Simulation summary

ωB97M-V//r2SCAN+rVV10 gives the reaction O-H* + Ru(cymene)(chd) → O-Ru(cymene)(chd·H)* (Ru(cymene)(chd) = (1,3-cyclohexadiene)(p-cymene)ruthenium) at a full inhibitor layer of bis(dimethylamino)dimethylsilane (bound by SiMe2(NMe2)2 + H* → SiC4H12N* + C2H7N; 0.7 per nm²) on methyl-functionalized amorphous SiO<sub>2</sub> (model of SiOCH) with 2.8 Si-CH<sub>3</sub>/nm² and 1.4 OH/nm² (1.45 nm² of surface per supercell) (remark: not checked against measurements; from a constrained structure, not a true saddle; one patch of a glass that a learned potential made; the slab may have a lower form) a transition-state energy (relative to the separated reactants) of 1.04 eV, an activation barrier (from the adsorbed state) of 2.03 eV and a shift of the transition-state energy by the inhibitor (inhibited less uninhibited surface, each at its best site) of 1.14 eV.